Task: estimate the ωB97M-V/C-PCM//B3LYP-D4 result for the aqueous oxidation of the Ge-Ge bond of GeH3-GeH3 (a cluster model of germanium) by H2O2 (3 further explicit waters, etchant at 1 mol/L, one-step oxidation) (remark: this method missed its lab check; probably too high, as this functional overestimates saddles with a long O-O bond).
Answer: Gibbs energy of the transition state relative to the separated reactants (2 Ge-O bonds form, Ge-Ge breaks, O-O breaks and 4 H transfers, 25 °C) 182.9 kJ/mol

Task: estimate the ωB97M-V/SMD//B3LYP-D4 result for the aqueous oxidation of the Ge-H bond of GeH2(GeH3)-H (a cluster model of germanium) by peracetic acid (3 further explicit waters, etchant at 1 mol/L, one-step oxidation) (remark: this method missed its lab check; probably too high, as this functional overestimates saddles with a long O-O bond).
Answer: Gibbs energy of activation Δ‡G from separate reactants (T = 25 °C, making Ge–O and H–O, breaking Ge–H and O–O, transferring 2 H) 130.2 kJ mol⁻¹

Task: estimate the ωB97M-V/SMD//B3LYP-D4 result for the aqueous oxidation of the Si-B bond of SiH2(OH)-BH3⁻ (a cluster model of boron-doped silicon) by H2O2 (3 further explicit waters, etchant at 1 mol/L, one-step oxidation) (remark: this method missed its lab check; probably too high, as this functional overestimates saddles with a long O-O bond).
Answer: Gibbs energy of the transition state relative to the separated reactants (Si-O forms, B-O forms, Si-B breaks, O-O breaks and H transfer, 25 °C) 143.8 kJ/mol

Q: What does LC-ωPBE-D3(BJ)/SMD//B3LYP-D4 give for the aqueous cleavage of the Mo-O bond of MoO2(OH)-OMoO2OH (a cluster model of MoO3) by water (3 further explicit waters, in pure water, hydrolysis) (remark: this method missed its lab check; in ωB97M-V/SMD it lies below a neighboring minimum, so is no barrier from that side; includes the metal's uptake of water; the metal may hold too few waters; forms with a further bridge, which can be much lower, were left out)?
A: The free energy barrier to Mo–O bond breaking measured from the isolated reactants at 25 °C is 21.4 kJ mol⁻¹.

Task: estimate the ωB97M-V/C-PCM//B3LYP-D4 result for H3O⁺-assisted hydrolysis of TaO(OH)2–OTaO(OH)2 (a cluster mimicking Ta2O5) at the Ta–O bond in water (1 further explicit water, etchant at 1 mol/L, hydrolysis) (remark: this method missed its lab check; in ωB97M-V/SMD it lies below a neighboring minimum, so is no barrier from that side; includes the metal's uptake of water; the metal may hold too few waters; with so few waters the separated reactants lie too high, so the etchant seems too reactive; forms with a further bridge, which can be much lower, were left out).
Answer: free energy barrier to Ta–O bond breaking measured from the isolated reactants at 25 °C -7.3 kJ mol⁻¹

Task: estimate the PBE0-D3(BJ)/SMD//B3LYP-D4 result for the wet-chemical step in which aqueous OH⁻ breaks the Si-Cl bond on post-halogen-etch silicon (modeled as the cluster Si(SiH3)3-Cl) (3 further explicit waters, etchant at 1 mol/L, direct path with no adduct) (remark: this method missed its lab check; in ωB97M-V/SMD it lies below a neighboring minimum, so is no barrier from that side).
Answer: ΔG‡ relative to separated reactants (Si–O forming, Si–Cl breaking, 2 H transfers, 25 °C) 38.6 kJ mol⁻¹

Task: estimate the r²SCAN-D4/SMD//B3LYP-D4 result for the aqueous cleavage of the Zn-O bond of Zn(OH)(H2O)2-OSn(OH)3 (a cluster model of an oxide of In, Ga, Zn or Sn, such as IGZO or ITO) by acid hydrolysis with H3O⁺ (3 further explicit waters, etchant at 1 mol/L, hydrolysis) (remark: this method missed its lab check; includes the metal's uptake of water; the metal may hold too few waters; forms with a further bridge, which can be much lower, were left out).
Answer: free energy barrier to Zn–O bond breaking measured from the isolated reactants at 25 °C -97.5 kJ mol⁻¹ and G_rel of the product complex (25 °C, reference: infinitely separated reactants) -106.1 kJ mol⁻¹

Task: estimate the LC-ωPBE-D3(BJ)/SMD//B3LYP-D4 result for the aqueous cleavage of the Ti-O bond of Ti(OH)3-OTi(OH)3 (a cluster model of TiO2) by NH2OH (by its O) (3 further explicit waters, etchant at 1 mol/L, direct path with no adduct) (remark: this method missed its lab check; in ωB97M-V/SMD it lies below a neighboring minimum, so is no barrier from that side; includes the metal's uptake of water; the metal may hold too few waters; forms with a further bridge, which can be much lower, were left out).
Answer: Gibbs energy of the transition state relative to the separated reactants (Ti-O forms and Ti-O breaks, 25 °C) 26.5 kJ/mol

Task: estimate the ωB97M-V/C-PCM//B3LYP-D4 result for Ge-H oxidation in GeH(SiH3)(OH)-H (SiGe model cluster) by CH3COOOH(aq) (3 further explicit waters, etchant at 1 mol/L, one-step oxidation) (remark: this method missed its lab check; probably too high, as this functional overestimates saddles with a long O-O bond).
Answer: ΔG_TS vs. isolated reactants (Ge–O + H–O formation, Ge–H + O–O scission, T = 25 °C) 128.3 kJ mol⁻¹

Q: What does PBE0-D3(BJ)/SMD//B3LYP-D4 give for the aqueous cleavage of the Zn-O bond of Zn(OH)(H2O)2-OZn(OH)(H2O)2 (a cluster model of an oxide of In, Ga, Zn or Sn, such as IGZO or ITO) by acid hydrolysis with H3O⁺ (3 further explicit waters, etchant at 1 mol/L, hydrolysis) (remark: this method missed its lab check; includes the metal's uptake of water; the metal may hold too few waters; forms with a further bridge, which can be much lower, were left out)?
A: The free energy barrier to Zn–O bond breaking measured from the isolated reactants at 25 °C is -22.4 kJ mol⁻¹ and the G_rel of the product complex (25 °C, reference: infinitely separated reactants) is -49.5 kJ mol⁻¹.

Q: What does PBE0-D3(BJ)/SMD//B3LYP-D4 give for the NH3-aided aqueous reaction of water with the Ta2O5 model cluster TaO(OH)2-OTaO(OH)2 that breaks the Ta–O bond (3 further explicit waters, etchant at 1 mol/L, hydrolysis) (remark: this method missed its lab check; in ωB97M-V/SMD it lies below a neighboring minimum, so is no barrier from that side; includes the metal's uptake of water; the metal may hold too few waters; forms with a further bridge, which can be much lower, were left out)?
A: The free energy barrier to Ta–O bond breaking measured from the isolated reactants at 25 °C is -21.4 kJ mol⁻¹.

Q: What does ωB97M-V/C-PCM//B3LYP-D4 give for acid-promoted hydrolysis of the Zr–N linkage in Zr(OH)3-NHZr(OH)3, a molecular model of surface-oxidised zirconium nitride, by H3O⁺ in the aqueous phase (3 further explicit waters, etchant at 1 mol/L, hydrolysis) (remark: this method missed its lab check; no saddle was found, so a constrained structure stands in for it; includes the metal's uptake of water; the metal may hold too few waters; forms with a further bridge, which can be much lower, were left out)?
A: The free energy barrier to Zr–N bond breaking measured from the isolated reactants at 25 °C is -145.7 kJ mol⁻¹.

Task: estimate the ωB97M-V/SMD//B3LYP-D4 result for the aqueous oxidation of the Ge-H bond of GeH(GeH3)2-H (a cluster model of germanium) by H2O2 (no further explicit waters, etchant at 1 mol/L, one-step oxidation) (remark: this method missed its lab check; a closed shell was kept, though an open one is lower; probably too high, as this functional overestimates saddles with a long O-O bond).
Answer: Gibbs energy of the transition state relative to the separated reactants (Ge-O forms, H-O forms, Ge-H breaks, O-O breaks and H transfer, 25 °C) 162.6 kJ/mol

Q: What does LC-ωPBE-D3(BJ)/SMD//B3LYP-D4 give for the aqueous cleavage of the Sn-O bond of Sn(OH)3-OSi(OH)3 (a cluster model of a silicate of Sn) by water (3 further explicit waters, in pure water, hydrolysis) (remark: this method missed its lab check; no saddle was found, so a constrained structure stands in for it; includes the metal's uptake of water; the metal may hold too few waters; forms with a further bridge, which can be much lower, were left out)?
A: The free energy barrier to Sn–O bond breaking measured from the isolated reactants at 25 °C is 5.6 kJ mol⁻¹.

Q: What does ωB97M-V/SMD//B3LYP-D4 give for aqueous-phase oxidation of the germanium–hydrogen bond of Ge(GeH3)3-H, a cluster representing germanium, by peroxyacetic acid (3 further explicit waters, etchant at 1 mol/L, one-step oxidation) (remark: this method missed its lab check; probably too high, as this functional overestimates saddles with a long O-O bond)?
A: The ΔG_TS vs. isolated reactants (Ge–O + H–O formation, Ge–H + O–O scission, T = 25 °C) is 117.7 kJ mol⁻¹.

Q: What does ωB97M-V/SMD//B3LYP-D4 give for the aqueous cleavage of the Sn-N bond of Sn(OH)3-NHSn(OH)3 (a cluster model of the oxidised surface of a nitride of Sn) by acid hydrolysis with H3O⁺ (3 further explicit waters, etchant at 1 mol/L, hydrolysis) (remark: this method missed its lab check; no saddle was found, so a constrained structure stands in for it; includes the metal's uptake of water; the metal may hold too few waters; forms with a further bridge, which can be much lower, were left out)?
A: The free energy barrier to Sn–N bond breaking measured from the isolated reactants at 25 °C is -43.0 kJ mol⁻¹.

Q: What does ωB97M-V/C-PCM//B3LYP-D4 give for Si-H oxidation in Si(GeH3)3-H (SiGe model cluster) by CH3COOOH(aq) (3 further explicit waters, etchant at 1 mol/L, one-step oxidation) (remark: this method missed its lab check; probably too high, as this functional overestimates saddles with a long O-O bond)?
A: The Gibbs energy of the transition state relative to the separated reactants (Si-O forms, H-O forms, Si-H breaks, O-O breaks and H transfer, 25 °C) is 157.2 kJ/mol.

Task: estimate the ωB97M-V/SMD//B3LYP-D4 result for the aqueous oxidation of the Ge-Ge bond of GeH(GeH3)(SiH3)-GeH3 (a cluster model of SiGe) by peracetic acid (3 further explicit waters, etchant at 1 mol/L, one-step oxidation) (remark: this method missed its lab check; probably too high, as this functional overestimates saddles with a long O-O bond).
Answer: Gibbs energy of the transition state relative to the separated reactants (2 Ge-O bonds form, Ge-Ge breaks and O-O breaks, 25 °C) 154.0 kJ/mol

Q: What does ωB97M-V/C-PCM//B3LYP-D4 give for the aqueous cleavage of the Ge-H bond of GeH(GeH3)2-H (a cluster model of germanium) by water (helped by H3PO4) (3 further explicit waters, etchant at 1 mol/L, direct path with no adduct) (remark: this method missed its lab check)?
A: The Gibbs energy of the activated complex minus that of the isolated reactants at 25 °C (Ge–O formation and Ge–H rupture with 3-fold hydrogen transfer) is 174.5 kJ mol⁻¹ and the G_rel of the product complex (25 °C, reference: infinitely separated reactants) is 38.4 kJ mol⁻¹.

Q: What does ωB97M-V/C-PCM//B3LYP-D4 give for the aqueous oxidation of the Ge-Ge bond of GeH(GeH3)(SiH3)-GeH3 (a cluster model of SiGe) by H2O2 (3 further explicit waters, etchant at 1 mol/L, one-step oxidation) (remark: this method missed its lab check; probably too high, as this functional overestimates saddles with a long O-O bond)?
A: The Gibbs energy of the transition state relative to the separated reactants (2 Ge-O bonds form, Ge-Ge breaks, O-O breaks and H transfer, 25 °C) is 185.8 kJ/mol.

Q: What does r²SCAN-D4/SMD//B3LYP-D4 give for the cleavage of the silicon–chlorine bond by aqueous F⁻ on a halogen-etched silicon surface modeled as a Si(SiH3)3–Cl cluster (no further explicit waters, etchant at 1 mol/L, direct path with no adduct) (remark: this method missed its lab check; no saddle was found, so a constrained structure stands in for it; with so few waters the separated reactants lie too high, so the etchant seems too reactive)?
A: The ΔG(separated reactants → TS, 25 °C) for concerted Si–F formation and Si–Cl cleavage is 17.2 kJ mol⁻¹.

Task: estimate the ωB97M-V/SMD//B3LYP-D4 result for acid-promoted hydrolysis of the Hf–N linkage in Hf(OH)3-NHHf(OH)3, a molecular model of surface-oxidised hafnium nitride, by H3O⁺ in the aqueous phase (3 further explicit waters, etchant at 1 mol/L, hydrolysis) (remark: this method missed its lab check; no saddle was found, so a constrained structure stands in for it; includes the metal's uptake of water; the metal may hold too few waters; forms with a further bridge, which can be much lower, were left out).
Answer: free energy barrier to Hf–N bond breaking measured from the isolated reactants at 25 °C -117.4 kJ mol⁻¹

Q: What does ωB97M-V/C-PCM//B3LYP-D4 give for the aqueous oxidation of the Si-Si bond of Si(SiH3)(SnH3)(OH)-SiH3 (a cluster model of SiGeSn) by H2O2 (3 further explicit waters, etchant at 1 mol/L, one-step oxidation) (remark: this method missed its lab check; probably too high, as this functional overestimates saddles with a long O-O bond)?
A: The Gibbs energy of the transition state relative to the separated reactants (2 Si-O bonds form, Si-Si breaks, O-O breaks and 4 H transfers, 25 °C) is 142.9 kJ/mol.

Q: What does ωB97M-V/SMD//B3LYP-D4 give for Ge-Ge oxidation in Ge(SiH3)2(OH)-GeH3 (SiGe model cluster) by H2O2(aq) (3 further explicit waters, etchant at 1 mol/L, one-step oxidation) (remark: this method missed its lab check; probably too high, as this functional overestimates saddles with a long O-O bond)?
A: The Gibbs energy of the transition state relative to the separated reactants (2 Ge-O bonds form, Ge-Ge breaks, O-O breaks and 2 H transfers, 25 °C) is 163.4 kJ/mol.

Task: estimate the ωB97M-V/C-PCM//B3LYP-D4 result for Ge-Ge bond oxidation by aqueous peracetic acid (Ge cluster model GeH(GeH3)2-GeH3) (3 further explicit waters, etchant at 1 mol/L, one-step oxidation) (remark: this method missed its lab check; probably too high, as this functional overestimates saddles with a long O-O bond).
Answer: Gibbs energy of the transition state relative to the separated reactants (2 Ge-O bonds form, Ge-Ge breaks and O-O breaks, 25 °C) 159.6 kJ/mol

Task: estimate the ωB97M-V/C-PCM//B3LYP-D4 result for the aqueous oxidation of the Si-H bond of Si(SiH3)3-H (a cluster model of silicon) by H2O2 with HCl (3 further explicit waters, etchant at 1 mol/L, its parts already together, one-step oxidation) (remark: this method missed its lab check; probably too high, as this functional overestimates saddles with a long O-O bond).
Answer: Gibbs energy of the transition state relative to the separated reactants (Si-O forms, H-O forms, Si-H breaks, O-O breaks and H transfer, 25 °C) 138.7 kJ/mol

Task: estimate the LC-ωPBE-D3(BJ)/SMD//B3LYP-D4 result for aqueous-phase scission of the tin–oxygen bond in Sn(OH)3-OSn(OH)3 (a molecular model for SnO2) by the OH⁻ ion (6 further explicit waters, etchant at 1 mol/L, hydrolysis) (remark: this method missed its lab check; in ωB97M-V/SMD it lies below a neighboring minimum, so is no barrier from that side; includes the metal's uptake of water; the metal may hold too few waters; forms with a further bridge, which can be much lower, were left out).
Answer: free energy barrier to Sn–O bond breaking measured from the isolated reactants at 25 °C -124.1 kJ mol⁻¹

Task: estimate the ωB97M-V/C-PCM//B3LYP-D4 result for Ge-Ge bond oxidation by aqueous peracetic acid (Ge cluster model Ge(GeH3)3-GeH3) (3 further explicit waters, etchant at 1 mol/L, one-step oxidation) (remark: this method missed its lab check; probably too high, as this functional overestimates saddles with a long O-O bond).
Answer: Gibbs energy of the transition state relative to the separated reactants (2 Ge-O bonds form, Ge-Ge breaks and O-O breaks, 25 °C) 173.4 kJ/mol

Q: What does ωB97M-V/SMD//B3LYP-D4 give for the aqueous oxidation of the Si-H bond of SiH(SiH3)2-H (a cluster model of silicon) by H2SO5 (3 further explicit waters, etchant at 1 mol/L, its parts already together, one-step oxidation) (remark: this method missed its lab check; probably too high, as this functional overestimates saddles with a long O-O bond)?
A: The Gibbs energy of the transition state relative to the separated reactants (Si-O forms, H-O forms, Si-H breaks, O-O breaks and H transfer, 25 °C) is 144.9 kJ/mol.

Q: What does ωB97M-V/SMD//B3LYP-D4 give for the aqueous oxidation of the Ge-H bond of GeH(GeH3)2-H (a cluster model of germanium) by HO2⁻ (3 further explicit waters, etchant at 1 mol/L, one-step oxidation) (remark: this method missed its lab check; probably too high, as this functional overestimates saddles with a long O-O bond)?
A: The ΔG_TS vs. isolated reactants (Ge–O + H–O formation, Ge–H + O–O scission, T = 25 °C) is 133.5 kJ mol⁻¹.

Task: estimate the ωB97M-V/SMD//B3LYP-D4 result for water-induced Si–Si bond scission in the Si(SiH3)2(OH)-SiH3 cluster model of silicon in aqueous solution (no further explicit waters, etchant at 1 mol/L, direct path with no adduct) (remark: this method missed its lab check).
Answer: Gibbs energy of the transition state relative to the separated reactants (Si-O forms, Si-Si breaks and H transfer, 25 °C) 146.4 kJ/mol and G_rel of the product complex (25 °C, reference: infinitely separated reactants) -72.3 kJ mol⁻¹

Task: estimate the LC-ωPBE-D3(BJ)/SMD//B3LYP-D4 result for the aqueous cleavage of the Si-Cl bond of Si(SiH3)3-Cl (a cluster model of silicon after a halogen's etch) by HF2⁻ (3 further explicit waters, etchant at 1 mol/L, direct path with no adduct) (remark: this method missed its lab check; no saddle was found, so a constrained structure stands in for it).
Answer: ΔG(separated reactants → TS, 25 °C) for concerted Si–F formation and Si–Cl cleavage 56.9 kJ mol⁻¹